Computed values

GGA-PBEsol predicts that the band of the umbrella of CH3 bonded to C (6 modes per cell) at the reacting site after the step O-H* + Mo(NtBu)2(NMe2)2 → O-Mo(NtBu)2(NMe2)* + HNMe2 on alpha-cristobalite SiO2 (101) surface carrying 4.9 × 10¹⁴ single silanols/cm² (cell area 1.6 nm²) (remark: not checked against measurements; the product may have lower forms) has an IR intensity per cell from the dynamic dipole normal to the surface of 19 km/mol.
r2SCAN+rVV10 gives the band of the antisymmetric deformation of CH3 bonded to N (12 modes per cell) at the reacting site after the step N-H* + Hf(NMe2)4 → N-Hf(NMe2)3* + HNMe2 on β-Si3N4(0001) with NH2 and NH coverages of 6.0 and 6.0 nm⁻² (cell area 1.5 nm²) (remark: not checked against measurements; the product may have lower forms) an IR intensity per cell from the dynamic dipole normal to the surface of 24 km/mol.
r2SCAN+rVV10 gives the band of the Si-H stretch of SiH bonded to Ge and two Si (one mode per cell) at the reacting site before the step Cl* + H* → HCl(g) (at two bonded surface atoms (Ge-Cl and Ge-H)) on Si(110) with adsorbed H covering the rest of the surface (cell area 1.3 nm²) (remark: not checked against measurements; this method's intensities are noisy on Si and Ge, and weak ones by twofold or more) an IR intensity per cell from the dynamic dipole normal to the surface of 7.2 km/mol.
r2SCAN+rVV10 gives the band of the O-H stretch of weakly hydrogen-bonded OH bonded to two Al (2 modes per cell) at the reacting site after the step O-H* + SiMe3(NMe2) → O-SiMe3* + HNMe2 on hydroxylated α-Al2O3(0001) surface with 15.3 bridging OH groups per nm² (cell area 1.4 nm²) (remark: not checked against measurements; the product may have lower forms) an IR intensity per cell from the dynamic dipole normal to the surface of 99 km/mol.